DFT results

rev-vdW-DF2 predicts that the SiHI2 adsorbate on a tetragonal MoSi2(112) slab with Si termination and a pre-existing Cl adlayer of 8.1 atoms nm⁻² (cell cross-section 1.24 nm^2) (remark: the surface itself rearranges; the layer rearranges into a higher form than its reference, and a lower one may exist; the layer has a lower arrangement that the search missed; may include a further rebuilding of the surface) has a shortest bond from adsorbate Si to surface Si of 2.40 Å, a longest I-Si bond length within the adsorbate of 2.47 Å and a Si-H bond length within the adsorbate of 1.49 Å.